According to HSE06 with spin–orbit coupling, In0.3125Ga0.6875As/Al0.375Ga0.625As0.9375P0.0625 on GaAs(001) has a barrier height for electrons going from In0.3125Ga0.6875As to Al0.375Ga0.625As0.9375P0.0625 of 0.613 eV, a barrier height for holes going from In0.3125Ga0.6875As to Al0.375Ga0.625As0.9375P0.0625 of 0.367 eV, a calculated energy gap of In0.3125Ga0.6875As of 0.878 eV and a calculated energy gap of Al0.375Ga0.625As0.9375P0.0625 of 1.858 eV.
At the r2SCAN with HSE06 band edges level, GaN (10-10) with a Tl overlayer (remark: this method failed its lab check) shows an electron Schottky barrier of 1.09 eV and a hole Schottky barrier of 2.06 eV.
According to r2SCAN+rVV10, orthorhombic Ba2ZnBi2 (011) covered by hexagonal Ti5Si3 (10-11) (remark: this method failed a lab check: work of separation) has an ideal work of separation (W_sep) of 1.80 J/m^2.
At the r2SCAN+rVV10 level, orthorhombic YF3 (010) covered by tetragonal PdHg (111) (remark: this method failed a lab check: work of separation) shows an ideal work of separation (W_sep) of 0.46 J/m^2.
According to r2SCAN+rVV10, orthorhombic Ag2O3 (110) covered by tetragonal FePt (100) has a shortest distance across the interface of 1.83 angstrom and a dipole potential step across the interface of -2.66 eV.
At the r2SCAN+rVV10 level, tetragonal AgGaSe2 (110) covered by tetragonal CdSiAs2 (110), fit 3 shows an ideal work of adhesion of 0.65 J/m^2, a minimum film–substrate interatomic distance of 2.36 angstrom and a potential energy step across the interfacial dipole layer of -0.16 eV.
At the r2SCAN level, crystalline HfNb on amorphous ZrO2 (remark: a learned potential made the glass; this method failed its lab check) shows an effective work function of the metal on the dielectric of 3.561 eV.
According to r2SCAN+rVV10 with HSE06 band edges, I41/amd YSi2(001) on Pnma YScO3(001) (remark: this method failed a lab check: a barrier's change between two metals on one substrate) has an electron Schottky barrier of 2.38 eV and a hole Schottky barrier of 3.92 eV.
At the r2SCAN+rVV10 with HSE06 band edges level, a cubic Ir (110)/cubic GaN (110) Schottky contact (remark: this method failed a lab check: a barrier's change between two metals on one substrate) shows an electron Schottky barrier of 0.99 eV and a hole Schottky barrier of 2.01 eV. Experiment gives Ir on GaN a Schottky barrier for electrons of 1.13 eV.
At the a dielectric-dependent hybrid with spin–orbit coupling level, La0.5Y0.5ScO3/Sr0.5Pb0.5TiO3 on Sr0.5Pb0.5TiO3(001) shows a barrier height for holes going from La0.5Y0.5ScO3 to Sr0.5Pb0.5TiO3 of -0.992 eV, a calculated energy gap of La0.5Y0.5ScO3 of 6.364 eV and a calculated energy gap of Sr0.5Pb0.5TiO3 of 2.560 eV.
At the r2SCAN+rVV10 level, fcc Pd (110) covered by pyrochlore La2Zr2O7 (110) (remark: an idealized interface; this method failed its lab check) shows a clamped-ion interfacial 1/C of 3.9 m²/F and an added EOT (electronic response only) of 1.3 angstrom.
At the r2SCAN level, AlN (0001) with a Rh3Te2 overlayer shows an energy per unit interface area of 2.12 J/m^2.
According to r2SCAN with HSE06 band edges, Si (110) with a TaSi2 overlayer, with interfacial Sc (remark: this method failed its lab check) has an electron Schottky barrier of 0.34 eV and a hole Schottky barrier of 0.78 eV.
According to r2SCAN+rVV10 with HSE06 band edges, the rhombohedral CaPtF6 (01-12)/tetragonal InGaSb2 (100) [zincblende (110)] interface has a barrier height for holes going from CaPtF6 to InGaSb2 of -4.27 eV and a barrier height for electrons going from InGaSb2 to CaPtF6 of 0.26 eV.
At the r2SCAN+rVV10 with HSE06 band edges level, an antifluorite Rh2P (100)/zinc-blende ZnTe (100) Schottky contact (remark: this method failed a lab check: a barrier's change between two metals on one substrate) shows an electron Schottky barrier of 1.83 eV and a hole Schottky barrier of 0.20 eV.
According to r2SCAN+rVV10, orthorhombic KAuO2 (011) covered by orthorhombic Ag2GeO3 (001) has an ideal work of separation (W_sep) of 1.25 J/m^2, a shortest distance across the interface of 2.21 angstrom and a dipole potential step across the interface of 1.37 eV.